rev-vdW-DF2 run on α-cristobalite SiO2(101) with 4.9 single silanols per nm², band of the Si-O stretch of OH bonded to Hf and Si (one mode per cell) at the reacting site after the step O-HfCl2(OH)* + H2O → O-HfCl(OH)2* + HCl (earlier: HfCl4 binds at O-H and loses Cl as HCl, then H2O replaces the grafted group's Cl with OH, releasing HCl), 1.6 nm² cell (remark: the product may have lower forms) finished: average interatomic distance in the bonds that stretch = 1.683 Å
rev-vdW-DF2 run on Si(111) with adsorbed H covering the rest of the surface, band of the antisymmetric B-H stretch of BH2 bonded to Si (one mode per cell) at the reacting site after the step BH3(g) → BH2* + H* (at two neighbouring top atoms (bare Si and bare Si)), A_cell = 1.2 nm² (remark: the product may have lower forms) finished: average interatomic distance in the bonds that stretch = 1.202 Å
PBEsol run on bare Ir(111), band of the Ir-C stretch of CH3 bonded to Ir (one mode per cell) at the reacting site after the step Pt(MeCp)Me3 → Pt(MeCp)Me2* + Me*, 1.0 nm² cell (remark: other bonds also changed, which the equation doesn't show; the product may have lower forms) finished: average interatomic distance in the bonds that stretch = 2.107 Å
r2SCAN+rVV10 run on amorphous Al₂O₃ slab bearing 7.2 OH per square nanometer of surface, band of the O-H stretch of hydrogen-bonded OH bonded to two Al (the lower in wavenumber of 2 such; one mode per cell) at the reacting site before the step O-H* + HfCl4 → O-HfCl3* + HCl, A_cell = 1.1 nm² (remark: one small patch, and a learned potential made the glass; other bonds also changed, which the equation doesn't show) finished: average interatomic distance in the bonds that stretch = 0.981 Å, bond-projected interatomic force constant in Cartesian coordinates = 41.0 eV/Å², H···O H-bond distance = 1.88 Å
r2SCAN+rVV10 run on (0001) surface of β-Si₃N₄ bearing 6.0 NH₂ and 6.0 NH per square nanometer, band of the antisymmetric Si-N stretch of NH2 bonded to two Si (mixed with the bend of NH bonded to two Si; 2 modes per cell) at the reacting site after the step N-MoF5* + N2H4 → N-MoF4(NHNH2)* + HF (earlier: MoF6 binds at N-H and loses F as HF; one surface proton had also moved), A_cell = 1.5 nm² (remark: the product may have lower forms) finished: average interatomic distance in the bonds that stretch = 1.829 Å, bond-projected interatomic force constant in Cartesian coordinates = 9.7 eV/Å²
rev-vdW-DF2 run on amorphous InGaZnO4 with 6.9 OH per nm², band of the O-H stretch of weakly hydrogen-bonded OH bonded to two Zn (one mode per cell) at the reacting site before the step O-SiH3* + H2O → O-SiH2(OH)* + H2 (earlier: SiH3(NiPr2) binds at O-H and loses NiPr2 as HNiPr2), 1.2 nm² cell (remark: one small patch, and a learned potential made the glass) finished: average interatomic distance in the bonds that stretch = 0.983 Å
PBEsol run on 2×1-reconstructed (100) face of germanium with one hydrogen atom chemisorbed on every dimer atom, band of the N-C stretch of CH3 bonded to N (mixed with the C-C stretch of CH3 bonded to C; the lower in wavenumber of 2 such; 3 modes per cell) at the reacting site after the step Ge-H* + Hf(NEtMe)4 → Ge-Hf(NEtMe)3* + HNEtMe, A_cell = 1.3 nm² (remark: the product may have lower forms) finished: average interatomic distance in the bonds that stretch = 1.449 Å
rev-vdW-DF2 run on clean Ru(0001), band of the Si-F stretch of F bonded to Si (the higher in wavenumber of 2 such; one mode per cell) at the reacting site before the step F* + SiF3* → SiF4 (earlier: SiF4 dissociates at its bond to F), A_cell = 1.0 nm² finished: average interatomic distance in the bonds that stretch = 1.602 Å
PBEsol run on (-111) facet of monoclinic HfO₂ hydroxylated to 2.3 terminal and 2.3 bridging OH sites per nm², band of the symmetric Al-C stretch of CH2 bonded to Al and C (mixed with the Hf-O stretch of OH bonded to Al and Hf; one mode per cell) at the reacting site after the step O-H* + AlEt3 → O-AlEt2* + C2H6, A_cell = 1.3 nm² (remark: the product may have lower forms) finished: average interatomic distance in the bonds that stretch = 2.004 Å
rev-vdW-DF2 run on clean GaN(10-10) slab, band of the antisymmetric C-H stretch of CH3 bonded to N (the 2nd highest in wavenumber of 3 such; 12 modes per cell) at the reacting site after the step Hf(NMe2)4 → Hf(NMe2)3* + NMe2*, A_cell = 1.0 nm² (remark: the product may have lower forms) finished: average interatomic distance in the bonds that stretch = 1.106 Å